Calculated properties

[transition-state theory on rev-vdW-DF2//r²SCAN+rVV10] amorphous SiO2 with 4.1 OH per 100 Å² of surface, reaction O-H* + Ru(PhEt)(Et-chd) → O-Ru(PhEt)(Et-chd·H)* (Ru(PhEt)(Et-chd) = (1-ethyl-1,4-cyclohexadiene)(ethylbenzene)ruthenium) at a full inhibitor layer of trimethoxy(propyl)silane (bound by Si(nPr)(OMe)3 + H* → SiC5H13O2* + CH4O; 2.8 per nm²), 1.45 nm² surface unit cell, gas-phase pressure of 10 Pa (remark: not checked against measurements; a structure isn't fully relaxed; crowded by its periodic images; from a constrained structure, not a true saddle; one patch of a glass that a learned potential made; the final products' energy is unknown; the slab has a lower form; with estimated vibrations): log10(net TOF / s⁻¹) at 150 °C, without competing reactions = -73.5, log10(net TOF / s⁻¹) at 250 °C, without competing reactions = -59.9, log10(net TOF / s⁻¹) at 350 °C, without competing reactions = -50.6
[transition-state theory on ωB97M-V//r²SCAN+rVV10] amorphous Al2O3 with 7.2 OH per 100 Å² of surface, reaction O-H* + Hf(NMe2)4 → O-Hf(NMe2)3* + HNMe2 (Hf(NMe2)4 = tetrakis(dimethylamido)hafnium) at a full inhibitor layer of acetylacetone (enol) (bound by Hacac + OH* → C5H7O2* + H2O; 3.6 per nm²), 1.11 nm² surface unit cell, gas-phase pressure of 10 Pa (remark: not checked against measurements; from a constrained structure, not a true saddle; one patch of a glass that a learned potential made; the slab has a lower form; with estimated vibrations): log10(net TOF / s⁻¹) at 150 °C, without competing reactions = -13.3, log10(net TOF / s⁻¹) at 250 °C, without competing reactions = -11.8, log10(net TOF / s⁻¹) at 350 °C, without competing reactions = -10.7
[transition-state theory on HSE06-D3(BJ)//r²SCAN+rVV10] hydroxylated monoclinic ZrO2(-111), with 4.5 bridging OH per nm², reaction O-[C4H12NSi]* + MoO2Cl2 → O-MoOCl2(O[C4H12NSi])* at a full inhibitor layer of bis(dimethylamino)dimethylsilane (bound by SiMe2(NMe2)2 + H* → SiC4H12N* + C2H7N; 2.3 per nm²), less one molecule per cell,, 1.33 nm² cell, gas at 10 Pa (remark: not checked against measurements; other bonds change too; the product can fall back, so it assumes a further step that takes 1 s; with estimated vibrations): log10(net TOF / s⁻¹) at 250 °C, without competing reactions = -21.8, log10(net TOF / s⁻¹) at 400 °C, without competing reactions = -15.8, log10(net TOF / s⁻¹) at 550 °C, without competing reactions = -12.9
[transition-state theory on optB88-vdW//r²SCAN+rVV10] bare Ru(0001), reaction [CH3O3S]* + HfCl4 → Cl* + [CH3O3S]HfCl3* at a full inhibitor layer of methanesulfonic acid (bound by MeSO3H → CH3SO3* + ½ H2; 5.7 per nm²), 1.57 nm² cell, gas at 10 Pa (remark: not checked against measurements; from a constrained structure, not a true saddle; the product can fall back, so it assumes a further step that takes 1 s; the top may be a constrained point on the way into the layer; with estimated vibrations): log10(net TOF / s⁻¹) at 150 °C, without competing reactions = -5.8, log10(net TOF / s⁻¹) at 250 °C, without competing reactions = -4.6, log10(net TOF / s⁻¹) at 350 °C, without competing reactions = -4.6
[transition-state theory on optB88-vdW//r²SCAN+rVV10] bare C54-phase TiSi2(001), reaction [C4H7O]* + Ru(tmm)(CO)3 → [C4H7O]Ru(tmm)(CO)2* + CO (Ru(tmm)(CO)3 = tricarbonyl(trimethylenemethane)ruthenium) at a full inhibitor layer of butanal (bound by butanal → C4H7O* + H*; 3.8 per nm²), less one molecule per cell,, 1.57 nm² surface unit cell, gas-phase pressure of 10 Pa (remark: not checked against measurements; a spectator ligand has slipped on or left its metal; the slab has a lower form; with estimated vibrations): log10(net TOF / s⁻¹) at 150 °C, without competing reactions = -12.8, log10(net TOF / s⁻¹) at 250 °C, without competing reactions = -10.6, log10(net TOF / s⁻¹) at 350 °C, without competing reactions = -9.1
[transition-state theory on rev-vdW-DF2//r²SCAN+rVV10] amorphous Ta2O5 with 4.7 OH per nm², reaction Ru(tmm)(CO)3 → Ru(tmm)(CO)2* + CO (Ru(tmm)(CO)3 = tricarbonyl(trimethylenemethane)ruthenium) at a full inhibitor layer of butanethiol (bound by BuSH + OH* → C4H9S* + H2O; 3.1 per nm²), less one molecule per cell,, 1.27 nm² cell, gas at 10 Pa (remark: not checked against measurements; an unconfirmed saddle; one patch of a glass that a learned potential made; the slab has a lower form; with estimated vibrations): log10(net TOF / s⁻¹) at 150 °C, without competing reactions = -16.7, log10(net TOF / s⁻¹) at 250 °C, without competing reactions = -13.7, log10(net TOF / s⁻¹) at 350 °C, without competing reactions = -11.6
[transition-state theory on r²SCAN+rVV10] clean Cu(111), reaction [C5H4N]* + Hf(NMe2)4 → NMe2* + [C5H4N]Hf(NMe2)3* (Hf(NMe2)4 = tetrakis(dimethylamido)hafnium) at a full inhibitor layer of pyridine (bound by pyridine → C5H4N* + ½ H2; 4.7 per nm²), less one molecule per cell,, 1.48 nm² surface unit cell, gas-phase pressure of 10 Pa (remark: not checked against measurements; from a constrained structure, not a true saddle; the final products' energy is unknown; with estimated vibrations): log10(net TOF / s⁻¹) at 150 °C, without competing reactions = -21.7, log10(net TOF / s⁻¹) at 250 °C, without competing reactions = -18.6, log10(net TOF / s⁻¹) at 350 °C, without competing reactions = -16.5
[transition-state theory on HSE06-D3(BJ)//r²SCAN+rVV10] amorphous TiO2 with 4.1 OH per 100 Å² of surface, reaction MoOCl4 → MoOCl3* + Cl*, 1.46 nm² surface unit cell, gas-phase pressure of 10 Pa (remark: r2SCAN+rVV10 missed its lab check on sticking probabilities; a lower path may exist; one patch of a glass that a learned potential made; the product can fall back, so it assumes a further step that takes 1 s): log10(net TOF / s⁻¹) at 150 °C, without competing reactions = 4.0, log10(net TOF / s⁻¹) at 250 °C, without competing reactions = 1.7, log10(net TOF / s⁻¹) at 350 °C, without competing reactions = -0.8, log10(net TOF / s⁻¹) at 450 °C, without competing reactions = -2.7